At the LDA level, O-deficient orthorhombic Pca2_1 ZrO₂ with uncompensated vacancies on 3.12% of the O sites (σ = 0, Zr₃₂O₆₂ cell, uniform +P → tetragonal → −P switching) (remark: not checked against measurements) shows an energy barrier to polarisation reversal, ΔEb of 42.2 meV per formula unit, an energy of the switched state relative to the initial state, with the dopant sites unchanged of 0.3 meV per formula unit and a switched charge density along c divided by two (Ps) of 58.9 μC/cm2.

According to LDA, polar orthorhombic (Pca21) ZrO₂ with Sc on 6.25% of the cation sites and compensating vacancies on 1.56% of the O sites (uniform switching through the tetragonal structure, (111) film, ε_biax = -3%, one quasirandom Zr₃₀Sc₂O₆₃ cell) (remark: not checked against measurements) has an energy barrier to polarisation reversal, ΔEb of 12.5 meV per formula unit, an energy of the switched state relative to the initial state, with the dopant sites unchanged of -3.8 meV per formula unit and a switched charge density along c divided by two (Ps) of 53.6 μC/cm2.

According to PBEsol, wz-GaN with a cation-site Sc concentration of 33.3% ((0001)-oriented film at +1% epitaxial strain, biaxial, one Ga₃₂Sc₁₆N₄₈ special quasirandom structure, uniform switching through the hexagonal layered (h-BN-type) phase) (remark: not checked against measurements) has an energy barrier to polarisation reversal, ΔEb of 247.2 meV per formula unit and an energy of the switched state relative to the initial state, with the dopant sites unchanged of 0.6 meV per formula unit.

At the r2SCAN+rVV10 level, Pca2_1 HfO₂ with 12.5 cat.% Al filling consecutive cation layers one by one along the a axis and compensating V_O on 3.12% of O sites (no applied stress, Hf₂₈Al₄O₆₂ supercell, polarity inversion in 32 f.u. via the lowest-energy unconstrained route found) (remark: not checked against measurements) shows an energy barrier to polarisation reversal, ΔEb of 22.2 meV per formula unit.

At the LDA level, wurtzite GaN with Dy on 33.3% of the cation sites (stress-free, one quasi-random Ga32Dy16N48 cell, lowest unconstrained path found for polarization reversal in 48 formula units) (remark: not checked against measurements) shows an energy barrier to polarisation reversal, ΔEb of 60.5 meV per formula unit.

At the r2SCAN level, polar orthorhombic (Pca21) ZrO₂ with Gd on 6.25% of the cation sites and compensating vacancies on 1.56% of the O sites (ε = -3% (biaxial), (001) film, Zr₃₀Gd₂O₆₃ SQS supercell, uniform P reversal, oxygen moving across the cation planes via a Pbcm structure) (remark: not checked against measurements) shows an energy barrier to polarisation reversal, ΔEb of 119.1 meV per formula unit, an energy of the switched state relative to the initial state, with the dopant sites unchanged of 18.6 meV per formula unit and a switched charge density along c divided by two (Ps) of 68.9 μC/cm2.

At the r2SCAN+rVV10 level, polar orthorhombic (Pca21) Hf₀.₅Zr₀.₅O₂ with Co on 6.25% of the cation sites and compensating vacancies on 3.12% of the O sites (zero stress, one Hf₁₅Zr₁₅Co₂O₆₂ SQS supercell, coherent switching, oxygen moving across the cation planes, Pbcm pathway) (remark: not checked against measurements) shows an energy barrier to polarisation reversal, ΔEb of 160.0 meV per formula unit, an energy of the switched state relative to the initial state, with the dopant sites unchanged of 20.0 meV per formula unit and a switched charge density along c divided by two (Ps) of 69.4 μC/cm2.

According to LDA, polar o-Hf₀.₅Zr₀.₅O₂ co-doped on the cation sublattice with Gd (3.12%) and Ta (3.12%) (zero stress, single Hf₁₅Zr₁₅GdTaO₆₄ SQS, homogeneous polarization switching via the tetragonal phase) (remark: not checked against measurements) has an energy barrier to polarisation reversal, ΔEb of 51.8 meV per formula unit, an energy of the switched state relative to the initial state, with the dopant sites unchanged of -1.6 meV per formula unit and a switched charge density along c divided by two (Ps) of 56.3 μC/cm2.

At the HSE06 on r2SCAN+rVV10 geometries level, wurtzite Al0.75Sc0.25N with Gd on 16.7% of the cation sites (stress-free, one quasi-random Al28Sc12Gd8N48 cell, lowest unconstrained path found for polarization reversal in 48 formula units) (remark: not checked against measurements) shows an energy barrier to polarisation reversal, ΔEb of 43.6 meV per formula unit.

According to PBEsol, polar orthorhombic ZrO₂ with both Sn substitution (6.25% of cation sites) and uncompensated O-site vacancies (1.56% of O sites) (zero stress, one Zr₃₀Sn₂O₆₃ SQS supercell, coherent switching, oxygen moving across the cation planes, Pbcm pathway) (remark: not checked against measurements) has an energy barrier to polarisation reversal, ΔEb of 126.0 meV per formula unit, an energy of the switched state relative to the initial state, with the dopant sites unchanged of 0.2 meV per formula unit and a switched charge density along c divided by two (Ps) of 66.8 μC/cm2.

According to HSE06 on r2SCAN+rVV10 geometries, polar orthorhombic (Pca21) HfO₂ with Ti on 6.25% of the cation sites (uniform switching through the tetragonal structure, (111) film, ε_biax = +3%, one quasirandom Hf₃₀Ti₂O₆₄ cell) (remark: not checked against measurements) has an energy barrier to polarisation reversal, ΔEb of 47.7 meV per formula unit.

According to PBEsol, wz-GaN with a cation-site Lu concentration of 8.33% ((0001) film, biaxial strain ε = +3%, one Ga₄₄Lu₄N₄₈ quasirandom cell, lowest-lying unconstrained +P to −P path found, 48 f.u.) (remark: not checked against measurements) has an energy barrier to polarisation reversal, ΔEb of 86.3 meV per formula unit.

According to r2SCAN, polar orthorhombic (Pca21) HfO₂ with Sr on 3.12% of the cation sites and compensating vacancies on 1.56% of the O sites (uniform switching through the tetragonal structure, (001) film, ε_biax = -2%, one quasirandom Hf₃₁SrO₆₃ cell) (remark: not checked against measurements; the tetragonal structure is distorted) has an energy barrier to polarisation reversal, ΔEb of 87.2 meV per formula unit, an energy of the switched state relative to the initial state, with the dopant sites unchanged of 36.1 meV per formula unit and a switched charge density along c divided by two (Ps) of 53.5 μC/cm2.

At the r2SCAN+rVV10 level, polar orthorhombic (Pca21) ZrO₂ with Ca on 3.12% of the cation sites and compensating vacancies on 1.56% of the O sites ((001)-oriented film at -2% epitaxial strain, biaxial, one Zr₃₁CaO₆₃ special quasirandom structure, uniform switching in which polar layers become spacers and vice versa) (remark: not checked against measurements) shows an energy barrier to polarisation reversal, ΔEb of 46.5 meV per formula unit, an energy of the switched state relative to the initial state, with the dopant sites unchanged of 24.1 meV per formula unit and a switched charge density along c divided by two (Ps) of 55.1 μC/cm2.

At the LDA level, polar orthorhombic HfO₂ with both Sn substitution (3.12% of cation sites) and uncompensated O-site vacancies (1.56% of O sites) (zero stress, single Hf₃₁SnO₆₃ SQS, lowest-energy unconstrained switching path found, 32 f.u. reversed) (remark: not checked against measurements; the path passes a structure below both polar states; the saddle is unconfirmed; a path that begins at a vacancy wasn't tried) shows an energy barrier to polarisation reversal, ΔEb of 56.4 meV per formula unit.

According to LDA, Ta,N-codoped polar orthorhombic HfO₂ (Pca2₁) with Ta on 12.5% of cation sites and N on 6.25% of anion sites (zero stress, single Hf₂₈Ta₄O₆₀N₄ SQS, lowest-energy unconstrained switching path found, 32 f.u. reversed) (remark: not checked against measurements) has an energy barrier to polarisation reversal, ΔEb of 59.2 meV per formula unit.